First-principles data

HISS predicts that defect complex of Si_Zn and H near the interface of amorphous Al₂O₃ on amorphous InGaZn₄O₇ (d_int = 2.6 Å (in a-InGaZn₄O₇, from interface #1)) (remark: one site in one model; a metastable level in HSE06; the glass itself may hold the carrier; includes a wider rearrangement of the stack; the same calculation in HSE06 missed its lab check) has a transition level above valence band of amorphous InGaZn4O7 (+3/+2) of 3.22 eV.
r2SCAN meta-GGA predicts that O interstitial near the amorphous HfO₂/amorphous InGaZn₄O₇ interface (3.1 Å into the amorphous InGaZn4O7 from interface 1, bonded to 1 Ga + 1 In + 2 Zn at charge 0, bonded to 1 Ga + 1 In + 2 Zn at charge -2) (remark: one site in one model; a metastable level in HSE06; the glass itself may hold the carrier; includes a wider rearrangement of the stack; the same calculation in HSE06 missed its lab check) has a transition level above valence band of amorphous InGaZn4O7 (0/-1) of 1.00 eV and a transition level above valence band of amorphous InGaZn4O7 (-1/-2) of 0.89 eV.